Relaxed structures from a DFT study of interstitial He at the Si core of the basal 30° Shockley partial in SiC (P63mc)

They can include metastable forms and reference structures, such as a clean host or a free molecule. Learned potentials proposed many of the starting structures, and made any amorphous part.

The defect in the perfect supercell (C448HeSi448), relaxed in r2SCAN:
897
Lattice="18.6574 -20.1532 -1.5388 18.6574 20.1532 1.5388 0 0 12.3107" pbc="T T T"
Si 17.769 -17.635 0
C 17.769 -15.74 0
Si 15.992 -15.116 0
Si 21.324 -15.115 0
C 15.992 -13.227 0
C 21.323 -13.227 0
Si 14.215 -12.596 0
Si 19.546 -12.596 0
Si 24.877 -12.596 0
C 14.215 -10.701 0
C 19.546 -10.701 0
C 24.876 -10.702 0
Si 10.662 -10.078 0
Si 15.992 -10.078 0
Si 21.323 -10.078 0
Si 26.653 -10.078 0
C 10.662 -8.189 0
C 15.992 -8.189 0
C 21.323 -8.189 0
C 26.653 -8.19 0
Si 7.109 -7.559 0
Si 12.439 -7.558 0
Si 17.769 -7.558 0
Si 23.099 -7.558 0
Si 28.43 -7.559 0
C 7.11 -5.664 0
C 12.439 -5.664 0
C 17.769 -5.663 0
C 23.099 -5.664 0
C 28.429 -5.664 0
Si 5.334 -5.041 -0.001
Si 10.663 -5.04 0
Si 15.992 -5.04 0
Si 21.322 -5.04 0
Si 26.652 -5.04 0
Si 31.982 -5.041 -0.001
C 5.337 -3.152 -0.001
C 10.663 -3.151 0
C 15.993 -3.151 0
C 21.322 -3.151 0
C 26.652 -3.151 0
C 31.98 -3.151 -0.002
Si 3.564 -2.52 -0.004
Si 8.887 -2.52 0
Si 14.216 -2.52 0
Si 19.546 -2.52 0
Si 24.875 -2.52 0
Si 30.204 -2.52 -0.001
C 3.561 -0.625 -0.002
C 8.887 -0.625 0
C 14.216 -0.625 0
C 19.546 -0.625 0
C 24.875 -0.625 0
C 30.203 -0.625 -0.001
C 35.523 -0.618 -0.025
Si 5.336 -0.001 -0.001
Si 10.663 -0.002 0
Si 15.992 -0.002 0
Si 21.322 -0.001 0
Si 26.652 -0.001 0
C 18.658 -18.263 1.54
Si 20.437 -17.633 1.539
C 15.103 -15.738 1.539
C 20.435 -15.739 1.539
Si 18.657 -15.116 1.539
C 13.326 -13.227 1.539
C 18.657 -13.227 1.539
C 23.989 -13.227 1.539
Si 16.88 -12.596 1.539
Si 22.212 -12.596 1.539
C 11.55 -10.702 1.539
C 16.881 -10.701 1.539
C 22.211 -10.701 1.539
Si 13.327 -10.078 1.539
Si 18.658 -10.078 1.539
Si 23.988 -10.078 1.539
C 7.997 -8.19 1.539
C 13.327 -8.189 1.539
C 18.657 -8.189 1.539
C 23.988 -8.189 1.539
C 29.318 -8.19 1.539
Si 9.774 -7.558 1.539
Si 15.104 -7.558 1.539
Si 20.434 -7.558 1.539
Si 25.764 -7.558 1.539
C 9.775 -5.664 1.539
C 15.104 -5.663 1.539
C 20.434 -5.664 1.539
C 25.764 -5.664 1.539
C 31.094 -5.664 1.539
Si 7.998 -5.04 1.539
Si 13.328 -5.04 1.539
Si 18.657 -5.04 1.539
Si 23.987 -5.04 1.539
Si 29.318 -5.04 1.539
C 7.999 -3.151 1.539
C 13.328 -3.151 1.539
C 18.657 -3.151 1.539
C 23.987 -3.151 1.539
C 29.317 -3.151 1.539
Si 6.223 -2.52 1.539
Si 11.551 -2.52 1.539
Si 16.881 -2.52 1.539
Si 22.21 -2.52 1.539
Si 27.54 -2.52 1.539
Si 32.868 -2.522 1.539
C 0.919 -0.618 1.539
C 6.222 -0.625 1.539
C 11.551 -0.625 1.539
C 16.881 -0.625 1.539
C 22.21 -0.625 1.539
C 27.54 -0.625 1.539
C 32.864 -0.626 1.539
Si 2.679 0.007 1.539
Si 7.999 -0.001 1.539
Si 13.328 -0.002 1.539
Si 18.657 -0.002 1.539
Si 23.987 -0.001 1.539
Si 29.316 -0.001 1.539
Si 34.635 0.005 1.539
C 2.672 1.894 1.539
C 7.998 1.887 1.539
C 13.327 1.887 1.539
C 18.657 1.887 1.539
C 23.987 1.887 1.539
C 29.317 1.887 1.539
C 34.647 1.89 1.539
Si 4.446 2.522 1.539
Si 9.774 2.518 1.539
Si 15.104 2.518 1.539
Si 20.434 2.518 1.539
Si 25.764 2.518 1.539
Si 31.094 2.519 1.539
C 4.445 4.416 1.539
C 9.774 4.413 1.539
C 15.104 4.413 1.539
C 20.434 4.413 1.539
C 25.765 4.413 1.539
C 31.095 4.414 1.539
Si 7.997 5.037 1.539
Si 13.327 5.037 1.539
Si 18.657 5.037 1.539
Si 23.988 5.037 1.539
Si 29.318 5.037 1.539
C 7.996 6.926 1.539
C 13.327 6.925 1.539
C 18.658 6.925 1.539
C 23.988 6.925 1.539
C 29.319 6.926 1.539
Si 11.55 7.556 1.539
Si 16.881 7.556 1.539
Si 22.211 7.556 1.539
Si 27.542 7.557 1.539
C 11.55 9.451 1.539
C 16.881 9.451 1.539
C 22.212 9.451 1.539
C 27.542 9.451 1.539
Si 13.326 10.074 1.539
Si 18.658 10.075 1.539
Si 23.989 10.074 1.539
C 13.326 11.963 1.539
C 18.658 11.963 1.539
C 23.989 11.963 1.538
Si 15.103 12.593 1.539
Si 20.435 12.593 1.539
C 15.102 14.487 1.538
C 20.436 14.488 1.539
Si 18.659 15.113 1.537
C 18.662 16.999 1.532
Si 16.858 17.617 1.501
Si 17.767 -17.633 3.079
C 17.768 -15.738 3.078
Si 15.991 -15.115 3.078
Si 21.323 -15.116 3.078
C 15.992 -13.226 3.078
C 21.323 -13.227 3.078
Si 14.215 -12.596 3.078
Si 19.546 -12.596 3.078
Si 24.877 -12.596 3.078
C 14.215 -10.701 3.078
C 19.546 -10.701 3.078
C 24.876 -10.702 3.078
Si 10.662 -10.078 3.078
Si 15.992 -10.078 3.078
Si 21.323 -10.078 3.078
Si 26.653 -10.078 3.078
C 10.662 -8.189 3.078
C 15.992 -8.189 3.078
C 21.323 -8.189 3.078
C 26.653 -8.19 3.078
Si 7.109 -7.559 3.078
Si 12.439 -7.558 3.078
Si 17.769 -7.558 3.078
Si 23.099 -7.558 3.078
Si 28.43 -7.559 3.078
C 7.11 -5.664 3.078
C 12.439 -5.664 3.078
C 17.769 -5.663 3.078
C 23.099 -5.664 3.078
C 28.429 -5.664 3.078
Si 5.334 -5.041 3.078
Si 10.663 -5.04 3.078
Si 15.992 -5.04 3.078
Si 21.322 -5.04 3.078
Si 26.652 -5.04 3.078
Si 31.982 -5.041 3.079
C 5.337 -3.152 3.079
C 10.663 -3.151 3.078
C 15.993 -3.151 3.078
C 21.322 -3.151 3.078
C 26.652 -3.151 3.078
C 31.98 -3.151 3.08
Si 3.564 -2.52 3.081
Si 8.887 -2.52 3.078
Si 14.216 -2.52 3.078
Si 19.546 -2.52 3.078
Si 24.875 -2.52 3.078
Si 30.204 -2.52 3.079
C 3.561 -0.625 3.079
C 8.887 -0.625 3.078
C 14.216 -0.625 3.078
C 19.546 -0.625 3.078
C 24.875 -0.625 3.078
C 30.203 -0.625 3.079
C 35.523 -0.618 3.103
Si 0.007 0.004 3.089
Si 5.336 -0.001 3.079
Si 10.663 -0.002 3.078
Si 15.992 -0.002 3.078
Si 21.322 -0.001 3.078
Si 26.652 -0.001 3.078
Si 31.98 -0.001 3.079
C 5.333 1.888 3.078
C 10.662 1.887 3.078
C 15.992 1.887 3.078
C 21.322 1.887 3.078
C 26.652 1.887 3.078
C 31.982 1.888 3.078
Si 7.11 2.519 3.078
Si 12.439 2.518 3.078
Si 17.769 2.518 3.078
Si 23.099 2.518 3.078
Si 28.429 2.519 3.078
Si 33.759 2.521 3.079
C 7.109 4.413 3.078
C 12.439 4.413 3.078
C 17.769 4.413 3.078
C 23.099 4.413 3.078
C 28.43 4.413 3.078
Si 5.332 5.038 3.078
Si 10.662 5.037 3.078
Si 15.992 5.036 3.078
Si 21.323 5.037 3.078
Si 26.653 5.037 3.078
Si 31.983 5.038 3.078
C 10.662 6.925 3.078
C 15.992 6.925 3.078
C 21.323 6.925 3.078
C 26.653 6.925 3.078
Si 8.885 7.556 3.078
Si 14.215 7.556 3.078
Si 19.546 7.556 3.078
Si 24.877 7.556 3.078
Si 30.207 7.557 3.078
C 8.884 9.451 3.078
C 14.215 9.451 3.078
C 19.546 9.451 3.078
C 24.877 9.451 3.078
Si 10.661 10.075 3.078
Si 15.992 10.075 3.078
Si 21.323 10.074 3.078
Si 26.654 10.075 3.078
C 15.992 11.963 3.078
C 21.324 11.963 3.078
Si 12.438 12.594 3.078
Si 17.769 12.596 3.078
Si 23.102 12.592 3.078
C 17.769 14.491 3.078
C 23.105 14.485 3.078
Si 15.989 15.113 3.078
Si 21.33 15.105 3.078
C 15.983 16.999 3.078
C 21.347 16.991 3.078
Si 19.591 17.616 3.078
He 17.769 18.471 3.078
C 18.657 -18.265 4.617
Si 20.435 -17.635 4.616
C 15.102 -15.737 4.618
C 20.434 -15.74 4.616
Si 18.657 -15.115 4.617
C 13.326 -13.226 4.617
C 18.657 -13.227 4.617
C 23.988 -13.227 4.617
Si 16.881 -12.596 4.617
Si 22.211 -12.596 4.617
C 11.55 -10.701 4.617
C 16.881 -10.701 4.617
C 22.211 -10.702 4.617
Si 13.327 -10.078 4.617
Si 18.657 -10.078 4.617
Si 23.988 -10.078 4.617
C 7.997 -8.19 4.617
C 13.327 -8.189 4.617
C 18.657 -8.189 4.617
C 23.988 -8.189 4.617
C 29.318 -8.19 4.617
Si 9.774 -7.558 4.617
Si 15.104 -7.558 4.617
Si 20.434 -7.558 4.617
Si 25.764 -7.559 4.617
C 9.775 -5.664 4.617
C 15.104 -5.663 4.617
C 20.434 -5.664 4.617
C 25.764 -5.664 4.617
C 31.093 -5.665 4.617
Si 7.998 -5.04 4.617
Si 13.328 -5.04 4.617
Si 18.657 -5.04 4.617
Si 23.987 -5.04 4.617
Si 29.317 -5.04 4.617
C 7.999 -3.151 4.617
C 13.328 -3.151 4.617
C 18.657 -3.151 4.616
C 23.987 -3.151 4.616
C 29.316 -3.151 4.617
Si 6.224 -2.52 4.618
Si 11.551 -2.52 4.617
Si 16.881 -2.52 4.617
Si 22.21 -2.52 4.616
Si 27.539 -2.52 4.617
Si 32.864 -2.52 4.621
C 0.893 -0.626 4.622
C 6.223 -0.625 4.617
C 11.551 -0.625 4.617
C 16.881 -0.625 4.617
C 22.21 -0.625 4.617
C 27.539 -0.625 4.617
C 32.867 -0.625 4.62
Si 2.669 -0.002 4.618
Si 7.999 -0.001 4.617
Si 13.328 -0.002 4.617
Si 18.657 -0.002 4.617
Si 23.987 -0.001 4.617
Si 29.316 -0.001 4.617
Si 34.642 0.007 4.626
C 2.667 1.888 4.617
C 7.998 1.887 4.617
C 13.328 1.887 4.617
C 18.658 1.887 4.617
C 23.987 1.887 4.617
C 29.317 1.888 4.617
C 34.646 1.894 4.621
Si 4.444 2.519 4.617
Si 9.774 2.518 4.617
Si 15.104 2.518 4.617
Si 20.434 2.518 4.617
Si 25.764 2.518 4.617
Si 31.094 2.519 4.617
C 4.443 4.414 4.616
C 9.774 4.413 4.617
C 15.104 4.413 4.617
C 20.434 4.413 4.617
C 25.765 4.413 4.617
C 31.095 4.414 4.617
Si 7.997 5.037 4.617
Si 13.327 5.036 4.617
Si 18.657 5.037 4.617
Si 23.988 5.037 4.617
Si 29.318 5.037 4.617
C 7.996 6.926 4.617
C 13.327 6.925 4.617
C 18.658 6.925 4.617
C 23.988 6.925 4.617
C 29.318 6.926 4.617
Si 11.55 7.556 4.617
Si 16.881 7.556 4.617
Si 22.211 7.556 4.617
Si 27.542 7.557 4.617
C 11.55 9.451 4.617
C 16.881 9.45 4.617
C 22.212 9.451 4.617
C 27.542 9.451 4.617
Si 13.326 10.074 4.617
Si 18.658 10.075 4.617
Si 23.989 10.074 4.617
C 13.326 11.963 4.617
C 18.657 11.963 4.617
C 23.989 11.963 4.617
Si 15.103 12.593 4.617
Si 20.435 12.594 4.617
C 15.102 14.487 4.618
C 20.436 14.488 4.617
Si 18.659 15.113 4.619
C 18.661 16.999 4.623
Si 16.858 17.616 4.654
Si 17.768 -17.634 6.155
C 17.768 -15.739 6.155
Si 15.991 -15.114 6.155
Si 21.323 -15.116 6.155
C 15.992 -13.226 6.155
C 21.323 -13.227 6.155
Si 14.215 -12.595 6.155
Si 19.546 -12.596 6.155
Si 24.877 -12.597 6.155
C 14.215 -10.701 6.155
C 19.546 -10.701 6.155
C 24.876 -10.702 6.155
Si 10.662 -10.078 6.155
Si 15.992 -10.078 6.155
Si 21.323 -10.078 6.155
Si 26.653 -10.078 6.155
C 10.662 -8.189 6.156
C 15.992 -8.189 6.155
C 21.323 -8.189 6.155
C 26.652 -8.19 6.155
Si 7.108 -7.559 6.155
Si 12.439 -7.558 6.155
Si 17.769 -7.558 6.155
Si 23.099 -7.558 6.155
Si 28.429 -7.559 6.155
C 7.109 -5.664 6.156
C 12.439 -5.664 6.155
C 17.769 -5.663 6.155
C 23.099 -5.664 6.155
C 28.428 -5.664 6.155
Si 5.332 -5.04 6.156
Si 10.663 -5.04 6.156
Si 15.992 -5.04 6.155
Si 21.322 -5.04 6.155
Si 26.652 -5.04 6.155
Si 31.981 -5.042 6.157
C 5.334 -3.151 6.156
C 10.664 -3.151 6.156
C 15.993 -3.151 6.155
C 21.322 -3.151 6.155
C 26.651 -3.151 6.155
C 31.978 -3.153 6.158
Si 3.557 -2.52 6.156
Si 8.887 -2.52 6.156
Si 14.216 -2.52 6.155
Si 19.546 -2.52 6.155
Si 24.875 -2.52 6.155
Si 30.202 -2.52 6.157
C 3.557 -0.625 6.156
C 8.887 -0.625 6.156
C 14.216 -0.625 6.155
C 19.546 -0.625 6.155
C 24.875 -0.625 6.155
C 30.203 -0.625 6.156
C 35.536 -0.625 6.158
Si 0 -0.001 6.157
Si 5.334 -0.001 6.156
Si 10.663 -0.002 6.156
Si 15.993 -0.002 6.155
Si 21.322 -0.001 6.155
Si 26.651 -0.001 6.155
Si 31.979 -0.001 6.157
C 5.332 1.887 6.155
C 10.663 1.887 6.155
C 15.992 1.887 6.155
C 21.322 1.887 6.155
C 26.652 1.887 6.155
C 31.982 1.889 6.156
Si 7.109 2.518 6.155
Si 12.439 2.518 6.155
Si 17.769 2.518 6.155
Si 23.099 2.518 6.155
Si 28.429 2.519 6.155
Si 33.758 2.523 6.157
C 7.108 4.413 6.155
C 12.439 4.413 6.155
C 17.769 4.413 6.155
C 23.099 4.413 6.155
C 28.429 4.413 6.155
Si 5.331 5.037 6.155
Si 10.662 5.037 6.155
Si 15.992 5.036 6.155
Si 21.323 5.037 6.155
Si 26.653 5.037 6.155
Si 31.983 5.039 6.156
C 10.662 6.925 6.155
C 15.992 6.925 6.155
C 21.323 6.925 6.155
C 26.653 6.926 6.155
Si 8.885 7.556 6.155
Si 14.215 7.556 6.155
Si 19.546 7.556 6.155
Si 24.877 7.556 6.155
Si 30.207 7.557 6.155
C 8.884 9.451 6.155
C 14.215 9.45 6.155
C 19.546 9.451 6.155
C 24.877 9.451 6.156
Si 10.661 10.075 6.155
Si 15.992 10.074 6.155
Si 21.323 10.075 6.155
Si 26.654 10.075 6.155
C 15.991 11.962 6.156
C 21.323 11.963 6.156
Si 12.437 12.594 6.156
Si 17.769 12.593 6.156
Si 23.101 12.594 6.155
C 17.767 14.487 6.157
C 23.102 14.489 6.155
Si 15.988 15.104 6.16
Si 21.325 15.113 6.155
C 15.979 16.991 6.174
C 21.327 17.002 6.156
Si 19.548 17.631 6.158
C 18.657 -18.265 7.694
Si 20.434 -17.635 7.694
C 15.102 -15.737 7.693
C 20.434 -15.74 7.694
Si 18.657 -15.115 7.694
C 13.326 -13.226 7.694
C 18.657 -13.227 7.694
C 23.988 -13.227 7.694
Si 16.881 -12.596 7.694
Si 22.211 -12.596 7.694
C 11.55 -10.701 7.694
C 16.881 -10.701 7.694
C 22.211 -10.702 7.694
Si 13.327 -10.078 7.694
Si 18.657 -10.078 7.694
Si 23.988 -10.078 7.694
C 7.997 -8.189 7.694
C 13.327 -8.189 7.694
C 18.657 -8.189 7.694
C 23.988 -8.189 7.694
C 29.317 -8.19 7.694
Si 9.774 -7.558 7.694
Si 15.104 -7.558 7.694
Si 20.434 -7.558 7.694
Si 25.764 -7.559 7.694
C 9.774 -5.664 7.694
C 15.104 -5.664 7.694
C 20.434 -5.663 7.694
C 25.764 -5.664 7.694
C 31.092 -5.665 7.694
Si 7.998 -5.04 7.694
Si 13.328 -5.04 7.694
Si 18.657 -5.04 7.694
Si 23.987 -5.04 7.694
Si 29.316 -5.041 7.694
C 7.999 -3.151 7.694
C 13.328 -3.151 7.694
C 18.657 -3.151 7.694
C 23.987 -3.151 7.694
C 29.314 -3.152 7.694
Si 6.222 -2.52 7.694
Si 11.552 -2.52 7.694
Si 16.881 -2.52 7.694
Si 22.21 -2.52 7.694
Si 27.538 -2.52 7.694
Si 32.869 -2.52 7.694
C 0.89 -0.625 7.694
C 6.222 -0.625 7.694
C 11.552 -0.625 7.694
C 16.881 -0.625 7.694
C 22.21 -0.625 7.694
C 27.539 -0.625 7.694
C 32.87 -0.625 7.694
Si 2.667 -0.001 7.694
Si 7.999 -0.001 7.694
Si 13.328 -0.002 7.694
Si 18.657 -0.002 7.694
Si 23.987 -0.001 7.694
Si 29.315 -0.001 7.694
Si 34.647 0 7.694
C 2.666 1.887 7.694
C 7.998 1.887 7.694
C 13.328 1.887 7.694
C 18.658 1.887 7.694
C 23.987 1.887 7.694
C 29.316 1.888 7.694
C 34.647 1.889 7.694
Si 4.443 2.518 7.694
Si 9.774 2.518 7.694
Si 15.104 2.518 7.694
Si 20.434 2.518 7.694
Si 25.764 2.518 7.694
Si 31.093 2.52 7.694
C 4.443 4.413 7.694
C 9.774 4.413 7.694
C 15.104 4.413 7.694
C 20.434 4.413 7.694
C 25.764 4.413 7.694
C 31.094 4.414 7.694
Si 7.997 5.037 7.694
Si 13.327 5.036 7.694
Si 18.657 5.036 7.694
Si 23.988 5.037 7.694
Si 29.317 5.037 7.694
C 7.996 6.925 7.694
C 13.327 6.925 7.694
C 18.658 6.925 7.694
C 23.988 6.925 7.694
C 29.318 6.926 7.694
Si 11.55 7.556 7.694
Si 16.881 7.556 7.694
Si 22.211 7.556 7.694
Si 27.541 7.557 7.694
C 11.549 9.45 7.694
C 16.881 9.45 7.694
C 22.212 9.451 7.694
C 27.542 9.451 7.694
Si 13.326 10.073 7.694
Si 18.658 10.074 7.694
Si 23.988 10.075 7.694
C 13.325 11.962 7.694
C 18.658 11.963 7.694
C 23.989 11.964 7.694
Si 15.102 12.591 7.695
Si 20.434 12.595 7.694
C 15.1 14.484 7.697
C 20.434 14.49 7.694
Si 18.657 15.113 7.695
C 18.656 17.002 7.696
Si 16.879 17.633 7.7
Si 17.767 -17.633 9.231
C 17.768 -15.738 9.233
Si 15.991 -15.115 9.233
Si 21.323 -15.116 9.233
C 15.992 -13.226 9.233
C 21.323 -13.227 9.233
Si 14.215 -12.596 9.233
Si 19.546 -12.596 9.233
Si 24.877 -12.596 9.233
C 14.215 -10.701 9.233
C 19.546 -10.701 9.233
C 24.876 -10.702 9.233
Si 10.662 -10.078 9.233
Si 15.992 -10.078 9.233
Si 21.323 -10.078 9.233
Si 26.653 -10.078 9.233
C 10.662 -8.189 9.233
C 15.992 -8.189 9.233
C 21.323 -8.189 9.233
C 26.652 -8.19 9.233
Si 7.108 -7.559 9.233
Si 12.439 -7.558 9.233
Si 17.769 -7.558 9.233
Si 23.099 -7.558 9.233
Si 28.429 -7.559 9.233
C 7.109 -5.664 9.233
C 12.439 -5.664 9.233
C 17.769 -5.663 9.233
C 23.099 -5.664 9.233
C 28.428 -5.664 9.233
Si 5.332 -5.04 9.233
Si 10.663 -5.04 9.233
Si 15.992 -5.04 9.233
Si 21.322 -5.04 9.233
Si 26.652 -5.04 9.233
Si 31.981 -5.042 9.232
C 5.334 -3.151 9.232
C 10.664 -3.151 9.233
C 15.993 -3.151 9.233
C 21.322 -3.151 9.233
C 26.651 -3.151 9.233
C 31.978 -3.153 9.231
Si 3.557 -2.52 9.232
Si 8.887 -2.52 9.233
Si 14.216 -2.52 9.233
Si 19.546 -2.52 9.233
Si 24.875 -2.52 9.233
Si 30.202 -2.52 9.232
C 3.557 -0.625 9.232
C 8.887 -0.625 9.233
C 14.216 -0.625 9.233
C 19.546 -0.625 9.233
C 24.875 -0.625 9.233
C 30.203 -0.625 9.232
C 35.536 -0.625 9.23
Si 0 -0.001 9.231
Si 5.334 -0.001 9.232
Si 10.663 -0.002 9.233
Si 15.993 -0.002 9.233
Si 21.322 -0.001 9.233
Si 26.651 -0.001 9.233
Si 31.979 -0.001 9.232
C 5.332 1.887 9.233
C 10.663 1.887 9.233
C 15.992 1.887 9.233
C 21.322 1.887 9.233
C 26.652 1.887 9.233
C 31.982 1.889 9.232
Si 7.109 2.518 9.233
Si 12.439 2.518 9.233
Si 17.769 2.518 9.233
Si 23.099 2.518 9.233
Si 28.429 2.519 9.233
Si 33.758 2.523 9.231
C 7.108 4.413 9.233
C 12.439 4.413 9.233
C 17.769 4.413 9.233
C 23.099 4.413 9.233
C 28.429 4.413 9.233
Si 5.331 5.037 9.233
Si 10.662 5.037 9.233
Si 15.992 5.036 9.233
Si 21.323 5.037 9.233
Si 26.653 5.037 9.233
Si 31.983 5.039 9.233
C 10.661 6.925 9.233
C 15.992 6.925 9.233
C 21.323 6.925 9.233
C 26.653 6.926 9.233
Si 8.885 7.556 9.233
Si 14.215 7.556 9.233
Si 19.546 7.556 9.233
Si 24.876 7.557 9.233
Si 30.207 7.557 9.233
C 8.884 9.451 9.233
C 14.215 9.45 9.233
C 19.546 9.451 9.233
C 24.877 9.451 9.233
Si 10.661 10.074 9.233
Si 15.992 10.073 9.233
Si 21.323 10.075 9.233
Si 26.654 10.075 9.233
C 15.992 11.961 9.233
C 21.323 11.964 9.233
Si 12.437 12.593 9.233
Si 17.768 12.593 9.233
Si 23.1 12.595 9.233
C 17.768 14.488 9.233
C 23.1 14.49 9.233
Si 15.99 15.111 9.233
Si 21.323 15.113 9.233
C 15.988 17 9.233
C 21.324 17.002 9.233
Si 19.546 17.633 9.233
C 18.658 -18.263 10.771
Si 20.437 -17.633 10.772
C 15.103 -15.738 10.772
C 20.435 -15.739 10.772
Si 18.657 -15.116 10.772
C 13.326 -13.227 10.772
C 18.657 -13.227 10.772
C 23.989 -13.227 10.772
Si 16.881 -12.596 10.772
Si 22.212 -12.596 10.772
C 11.55 -10.702 10.772
C 16.881 -10.701 10.772
C 22.211 -10.701 10.772
Si 13.327 -10.078 10.772
Si 18.658 -10.078 10.772
Si 23.988 -10.078 10.772
C 7.997 -8.19 10.772
C 13.327 -8.189 10.772
C 18.657 -8.189 10.772
C 23.988 -8.189 10.772
C 29.318 -8.19 10.772
Si 9.774 -7.558 10.772
Si 15.104 -7.558 10.772
Si 20.434 -7.558 10.772
Si 25.764 -7.559 10.772
C 9.775 -5.664 10.772
C 15.104 -5.663 10.772
C 20.434 -5.664 10.772
C 25.764 -5.664 10.772
C 31.093 -5.665 10.772
Si 7.998 -5.04 10.772
Si 13.328 -5.04 10.772
Si 18.657 -5.04 10.772
Si 23.987 -5.04 10.772
Si 29.317 -5.04 10.772
C 7.999 -3.151 10.771
C 13.328 -3.151 10.772
C 18.657 -3.151 10.772
C 23.987 -3.151 10.772
C 29.315 -3.151 10.771
Si 6.224 -2.52 10.771
Si 11.551 -2.52 10.772
Si 16.881 -2.52 10.772
Si 22.21 -2.52 10.772
Si 27.539 -2.52 10.772
Si 32.864 -2.52 10.767
C 0.893 -0.626 10.766
C 6.223 -0.625 10.771
C 11.551 -0.625 10.772
C 16.881 -0.625 10.772
C 22.21 -0.625 10.772
C 27.539 -0.625 10.772
C 32.867 -0.625 10.769
Si 2.669 -0.002 10.771
Si 7.999 -0.001 10.771
Si 13.328 -0.002 10.772
Si 18.657 -0.002 10.772
Si 23.987 -0.001 10.772
Si 29.316 -0.001 10.771
Si 34.642 0.007 10.762
C 2.667 1.888 10.772
C 7.998 1.887 10.772
C 13.328 1.887 10.772
C 18.658 1.887 10.772
C 23.987 1.887 10.772
C 29.317 1.888 10.772
C 34.646 1.894 10.768
Si 4.444 2.519 10.772
Si 9.774 2.518 10.772
Si 15.104 2.518 10.772
Si 20.434 2.518 10.772
Si 25.764 2.518 10.772
Si 31.094 2.519 10.771
C 4.443 4.414 10.772
C 9.774 4.413 10.772
C 15.104 4.413 10.772
C 20.434 4.413 10.772
C 25.764 4.413 10.772
C 31.095 4.414 10.772
Si 7.997 5.037 10.772
Si 13.327 5.036 10.772
Si 18.657 5.036 10.772
Si 23.988 5.037 10.772
Si 29.318 5.037 10.772
C 7.996 6.926 10.772
C 13.327 6.925 10.772
C 18.658 6.925 10.772
C 23.988 6.925 10.772
C 29.318 6.926 10.772
Si 11.55 7.556 10.772
Si 16.881 7.556 10.772
Si 22.211 7.556 10.772
Si 27.542 7.557 10.772
C 11.549 9.45 10.772
C 16.881 9.45 10.772
C 22.212 9.451 10.772
C 27.542 9.451 10.772
Si 13.326 10.073 10.772
Si 18.658 10.074 10.772
Si 23.988 10.075 10.772
C 13.325 11.962 10.772
C 18.658 11.963 10.772
C 23.989 11.964 10.772
Si 15.102 12.591 10.771
Si 20.434 12.595 10.772
C 15.1 14.484 10.769
C 20.434 14.49 10.772
Si 18.657 15.113 10.771
C 18.656 17.002 10.77
Si 16.879 17.633 10.766
Si 0.007 0.004 12.3
Si 31.98 -0.001 12.309
C 5.333 1.888 12.31
C 10.662 1.887 12.311
C 15.992 1.887 12.311
C 21.322 1.887 12.311
C 26.652 1.887 12.311
C 31.982 1.888 12.31
Si 7.11 2.519 12.31
Si 12.439 2.518 12.311
Si 17.769 2.518 12.311
Si 23.099 2.518 12.311
Si 28.429 2.519 12.311
Si 33.759 2.521 12.309
C 7.109 4.413 12.311
C 12.439 4.413 12.311
C 17.769 4.413 12.311
C 23.099 4.413 12.311
C 28.43 4.413 12.311
Si 5.332 5.038 12.31
Si 10.662 5.037 12.311
Si 15.992 5.036 12.311
Si 21.323 5.037 12.311
Si 26.653 5.037 12.311
Si 31.983 5.038 12.311
C 10.661 6.925 12.311
C 15.992 6.925 12.311
C 21.323 6.925 12.311
C 26.653 6.925 12.311
Si 8.885 7.556 12.311
Si 14.215 7.556 12.311
Si 19.546 7.556 12.311
Si 24.877 7.556 12.311
Si 30.207 7.557 12.311
C 8.884 9.451 12.311
C 14.215 9.45 12.311
C 19.546 9.451 12.311
C 24.877 9.451 12.31
Si 10.661 10.075 12.311
Si 15.992 10.074 12.311
Si 21.323 10.075 12.311
Si 26.654 10.075 12.311
C 15.991 11.962 12.31
C 21.323 11.963 12.31
Si 12.437 12.594 12.311
Si 17.769 12.593 12.31
Si 23.101 12.594 12.311
C 17.767 14.487 12.309
C 23.102 14.489 12.31
Si 15.988 15.104 12.306
Si 21.325 15.113 12.311
C 15.979 16.991 12.292
C 21.327 17.002 12.31
Si 19.548 17.631 12.308
